Calculated properties

When the reaction MoCp(CO)* → Mo(Cp)* + CO* on Mo(321) is calculated with harmonic transition-state theory on RPBE//rev-vdW-DF2 (remark: the barrier may be far too high, as the path may not begin at the reactant's lowest pose), the log10 k_fwd (s⁻¹) at 200 °C is 0.3, the log10 k_fwd (s⁻¹) at 300 °C is 2.4, the log10 k_fwd (s⁻¹) at 400 °C is 3.9 and the base-10 logarithm of the per-site reverse rate constant in s⁻¹ at 300 °C and unit coverages is 9.4. We ran harmonic transition-state theory on RPBE//rev-vdW-DF2 on the reaction Ir(cod)* → Ir* + cod* on Ir(111) (cod: 1,5-cyclooctadiene) (remark: only an estimate, as no saddle converged) and found that its log10 k_fwd (s⁻¹) at 200 °C is -11.8, its log10 k_fwd (s⁻¹) at 300 °C is -7.2, its log10 k_fwd (s⁻¹) at 400 °C is -4.1 and its base-10 logarithm of the per-site reverse rate constant in s⁻¹ at 300 °C and unit coverages is 12.6. We ran harmonic transition-state theory on r2SCAN+rVV10//rev-vdW-DF2 on the reaction Al(EtCp)(CH3)2* → Al(CH3)2* + (EtCp)* on Al/Ir-terminated IrAl(110) (remark: the same calculation in rev-vdW-DF2 missed its lab check on barriers) and found that its log10 k_fwd (s⁻¹) at 200 °C is 5.3, its log10 k_fwd (s⁻¹) at 300 °C is 6.8, its log10 k_fwd (s⁻¹) at 400 °C is 7.8, its base-10 logarithm of the per-site reverse rate constant in s⁻¹ at 300 °C and unit coverages is 7.3 and its log10 γ at 300 °C, γ = reaction probability per gas-surface collision is 0.0. When the elementary step Mo(NH2)Br* → Mo(HBr)(NH)* on β-Mo2N(001) with Mo/N termination is calculated with harmonic transition-state theory on optB88-vdW//rev-vdW-DF2 (remark: the same calculation in rev-vdW-DF2 missed its lab check on barriers; the program warned about an electronic state; only an estimate, as no saddle converged), the log10 k_fwd (s⁻¹) at 200 °C is -13.7, the log10 k_fwd (s⁻¹) at 300 °C is -8.7 and the log10 k_fwd (s⁻¹) at 400 °C is -5.2. When the fragmentation of adsorbed CHOH into CH and OH adspecies on Al-terminated Al3Ta(110) is calculated with harmonic transition-state theory on RPBE//rev-vdW-DF2, the log10 k_fwd (s⁻¹) at 200 °C is 12.9, the log10 k_fwd (s⁻¹) at 300 °C is 13.0, the log10 k_fwd (s⁻¹) at 400 °C is 13.0 and the base-10 logarithm of the per-site reverse rate constant in s⁻¹ at 300 °C and unit coverages is -3.4. When the dissociation of SiH3N(C(CH3)(NCH(CH3)2))(CH(CH3)2)* into SiH2N(C(CH3)(NCH(CH3)2))(CH(CH3)2)* and H* on the Si-terminated NiSi2(111) surface is calculated with harmonic transition-state theory on rev-vdW-DF2 (remark: this method missed its lab check on barriers), the log10 k_fwd (s⁻¹) at 200 °C is 3.3, the log10 k_fwd (s⁻¹) at 300 °C is 4.5, the log10 k_fwd (s⁻¹) at 400 °C is 5.4, the base-10 logarithm of the per-site reverse rate constant in s⁻¹ at 300 °C and unit coverages is -3.4 and the log10 γ at 300 °C, γ = reaction probability per gas-surface collision is -8.5. When the CH3CHO* + O* → CH2CHO* + OH* step on the (0001) surface of Ru is calculated with harmonic transition-state theory on r2SCAN+rVV10//rev-vdW-DF2 (remark: the same calculation in rev-vdW-DF2 missed its lab check on barriers), the log10 of the forward rate constant in s⁻¹ at 200 °C, per site at unit coverages is 1.0, the log10 of the forward rate constant in s⁻¹ at 300 °C, per site at unit coverages is 3.2, the log10 of the forward rate constant in s⁻¹ at 400 °C, per site at unit coverages is 4.7 and the base-10 logarithm of the per-site reverse rate constant in s⁻¹ at 300 °C and unit coverages is 4.3. We ran harmonic transition-state theory on r2SCAN+rVV10//rev-vdW-DF2 on the elementary step SiF2I2* + * → SiF2I* + I* on Mo3Si(110) with Si termination (remark: the same calculation in rev-vdW-DF2 missed its lab check on barriers; the barrier may be too low, as DFT didn't follow the whole path) and found that its log10 k_fwd (s⁻¹) at 200 °C is 12.1, its log10 k_fwd (s⁻¹) at 300 °C is 12.2, its log10 k_fwd (s⁻¹) at 400 °C is 12.2, its base-10 logarithm of the per-site reverse rate constant in s⁻¹ at 300 °C and unit coverages is 6.5 and its log10 γ at 300 °C, γ = reaction probability per gas-surface collision is 0.0. When the reaction Ta(NH)Cl4* → Ta(HCl)NCl3* on N-terminated ε-TaN(10-11) is calculated with harmonic transition-state theory on RPBE//rev-vdW-DF2 (remark: a bond is so stretched that an adsorbate may be little more than its pieces; the barrier may be too low, as DFT didn't follow the whole path; the barrier may be far too high, as the path may not begin at the reactant's lowest pose), the log10 k_fwd (s⁻¹) at 200 °C is -10.2, the log10 k_fwd (s⁻¹) at 300 °C is -6.0 and the log10 k_fwd (s⁻¹) at 400 °C is -3.1. When the reaction SiICH2CHCH2* → CH2CHCH2* + SiI* on Ni-terminated δ-Ni2Si(100) (axes b < a < c) is calculated with harmonic transition-state theory on rev-vdW-DF2 (remark: this method missed its lab check on barriers; the saddle has no imaginary mode on a rigid slab; an earlier saddle may be higher), the log10 k_fwd (s⁻¹) at 200 °C is 5.9, the log10 k_fwd (s⁻¹) at 300 °C is 7.2 and the log10 k_fwd (s⁻¹) at 400 °C is 8.1. When the NH3* + Cl* -> NH2* + HCl* step on the Si-terminated C54-TiSi2(111) slab is calculated with harmonic transition-state theory on RPBE//rev-vdW-DF2, the log10 of the forward rate constant in s⁻¹ at 200 °C, per site at unit coverages is 3.8, the log10 of the forward rate constant in s⁻¹ at 300 °C, per site at unit coverages is 5.4, the log10 of the forward rate constant in s⁻¹ at 400 °C, per site at unit coverages is 6.5 and the base-10 logarithm of the per-site reverse rate constant in s⁻¹ at 300 °C and unit coverages is 8.7. We ran harmonic transition-state theory on optB88-vdW//rev-vdW-DF2 on the reaction TiCpCl* → Ti(Cp)* + Cl* on N/Ti-terminated TiN(100) (remark: the same calculation in rev-vdW-DF2 missed its lab check on barriers) and found that its log10 k_fwd (s⁻¹) at 200 °C is -2.0, its log10 k_fwd (s⁻¹) at 300 °C is 0.7, its log10 k_fwd (s⁻¹) at 400 °C is 2.6 and its base-10 logarithm of the per-site reverse rate constant in s⁻¹ at 300 °C and unit coverages is 10.6. When the reaction Rh(cyclo[CH2CH2CHCHCH2CHCHCH])(EtCp)* → Rh(EtCp)* + cyclo[CH2CH2CHCHCH2CHCHCH]* on Rh(211) is calculated with harmonic transition-state theory on optB88-vdW//rev-vdW-DF2 (remark: the same calculation in rev-vdW-DF2 missed its lab check on barriers; close to its periodic image, so may depend on the cell's size; the barrier may be far too high, as the path may not begin at the reactant's lowest pose), the log10 k_fwd (s⁻¹) at 200 °C is 5.2, the log10 k_fwd (s⁻¹) at 300 °C is 6.7, the log10 k_fwd (s⁻¹) at 400 °C is 7.7 and the base-10 logarithm of the per-site reverse rate constant in s⁻¹ at 300 °C and unit coverages is -2.1. When HCO(ads) → CO(ads) + H(ads) on Si-terminated tetragonal WSi2(112) is calculated with harmonic transition-state theory on rev-vdW-DF2 (remark: this method missed its lab check on barriers), the log10 k_fwd (s⁻¹) at 200 °C is 3.2, the log10 k_fwd (s⁻¹) at 300 °C is 5.2, the log10 k_fwd (s⁻¹) at 400 °C is 6.7 and the base-10 logarithm of the per-site reverse rate constant in s⁻¹ at 300 °C and unit coverages is 4.3. We ran harmonic transition-state theory on r2SCAN+rVV10//rev-vdW-DF2 on the reaction CH2CHC* → CH2* + CHC* on Si-terminated PtSi(011) (axes b < a < c) (remark: the same calculation in rev-vdW-DF2 missed its lab check on barriers) and found that its log10 k_fwd (s⁻¹) at 200 °C is -1.9, its log10 k_fwd (s⁻¹) at 300 °C is 1.0, its log10 k_fwd (s⁻¹) at 400 °C is 3.0 and its base-10 logarithm of the per-site reverse rate constant in s⁻¹ at 300 °C and unit coverages is 5.4. When the reaction SiBrI3* → SiI3* + Br* on Si-terminated TiSi(210) (axes b < c < a) is calculated with harmonic transition-state theory on rev-vdW-DF2 (remark: this method missed its lab check on barriers; an adsorbate has partly split; it probably has a faster way to split; no saddle was found on the path), the log10 k_fwd (s⁻¹) at 200 °C is 11.0, the log10 k_fwd (s⁻¹) at 300 °C is 11.4, the log10 k_fwd (s⁻¹) at 400 °C is 11.7 and the base-10 logarithm of the per-site reverse rate constant in s⁻¹ at 300 °C and unit coverages is 5.3. When the dissociation of adsorbed CH3NC(CH3)NCH2 into adsorbed CH3NC(CH3)NCH and H on the Al/Co-terminated CoAl(110) surface is calculated with harmonic transition-state theory on RPBE//rev-vdW-DF2, the log10 k_fwd (s⁻¹) at 200 °C is 13.0, the log10 k_fwd (s⁻¹) at 300 °C is 13.1, the log10 k_fwd (s⁻¹) at 400 °C is 13.1, the base-10 logarithm of the per-site reverse rate constant in s⁻¹ at 300 °C and unit coverages is 4.4 and the log10 γ at 300 °C, γ = reaction probability per gas-surface collision is 0.0. When the reaction Al(CH3CH(CH2)CH3)2F* → Al(CH3CH(CH2)CH3)F* + CH3CH(CH2)CH3* on Al-terminated γ-TiAl(110) is calculated with harmonic transition-state theory on optB88-vdW//rev-vdW-DF2 (remark: the same calculation in rev-vdW-DF2 missed its lab check on barriers), the log10 k_fwd (s⁻¹) at 200 °C is 11.4, the log10 k_fwd (s⁻¹) at 300 °C is 11.6, the log10 k_fwd (s⁻¹) at 400 °C is 11.8, the base-10 logarithm of the per-site reverse rate constant in s⁻¹ at 300 °C and unit coverages is 10.7 and the log10 γ at 300 °C, γ = reaction probability per gas-surface collision is 0.0. We ran harmonic transition-state theory on optB88-vdW//rev-vdW-DF2 on SiF2CH3* dissociation to SiFCH3* + F* at the (110) surface of tungsten (remark: the same calculation in rev-vdW-DF2 missed its lab check on barriers) and found that its log10 k_fwd (s⁻¹) at 200 °C is 7.2, its log10 k_fwd (s⁻¹) at 300 °C is 8.2, its log10 k_fwd (s⁻¹) at 400 °C is 9.0 and its base-10 logarithm of the per-site reverse rate constant in s⁻¹ at 300 °C and unit coverages is 9.6. When the reaction SiH2Cl* → SiHCl* + H* on Si-terminated tetragonal MoSi2(112) is calculated with harmonic transition-state theory on rev-vdW-DF2 (remark: this method missed its lab check on barriers; no saddle, as the path falls straight to the products), the log10 k_fwd (s⁻¹) at 200 °C is 7.8, the log10 k_fwd (s⁻¹) at 300 °C is 8.5, the log10 k_fwd (s⁻¹) at 400 °C is 9.0 and the base-10 logarithm of the per-site reverse rate constant in s⁻¹ at 300 °C and unit coverages is 6.0. We ran harmonic transition-state theory on RPBE//rev-vdW-DF2 on the reaction iPr-amd* → CH3CH(CH2)NC(CH3)NCH(CH3)CH3* + H* on Al/Ni-terminated NiAl(110) (iPr-amd: N,N'-diisopropylacetamidinate) and found that its log10 k_fwd (s⁻¹) at 200 °C is -1.0, its log10 k_fwd (s⁻¹) at 300 °C is 1.3, its log10 k_fwd (s⁻¹) at 400 °C is 3.0 and its base-10 logarithm of the per-site reverse rate constant in s⁻¹ at 300 °C and unit coverages is 6.3. We ran harmonic transition-state theory on RPBE//rev-vdW-DF2 on SiCl2SiCl3* → SiCl3* + SiCl2* on Co/Si-terminated CoSi2(110) and found that its log10 k_fwd (s⁻¹) at 200 °C is 3.8, its log10 k_fwd (s⁻¹) at 300 °C is 5.4, its log10 k_fwd (s⁻¹) at 400 °C is 6.5 and its base-10 logarithm of the per-site reverse rate constant in s⁻¹ at 300 °C and unit coverages is 1.5. When the elementary step cyclo[C(CH)CCHCHCH]* → cyclo[C(CH)CCCHCH]* + H* over Si-terminated IrSi(011) (lattice parameters b < a < c) is calculated with harmonic transition-state theory on rev-vdW-DF2 (remark: this method missed its lab check on barriers), the log10 k_fwd (s⁻¹) at 200 °C is 1.6, the log10 k_fwd (s⁻¹) at 300 °C is 3.6, the log10 k_fwd (s⁻¹) at 400 °C is 5.0 and the base-10 logarithm of the per-site reverse rate constant in s⁻¹ at 300 °C and unit coverages is 4.0. We ran harmonic transition-state theory on r2SCAN+rVV10//rev-vdW-DF2 on the reaction Sc(acac)2* → Sc(acac)* + acac* on Al/Sc-terminated Al3Sc(111) (acac: acetylacetonate) (remark: the same calculation in rev-vdW-DF2 missed its lab check on barriers; an earlier saddle may be higher) and found that its log10 k_fwd (s⁻¹) at 200 °C is 4.8, its log10 k_fwd (s⁻¹) at 300 °C is 6.4, its log10 k_fwd (s⁻¹) at 400 °C is 7.5 and its base-10 logarithm of the per-site reverse rate constant in s⁻¹ at 300 °C and unit coverages is 11.1.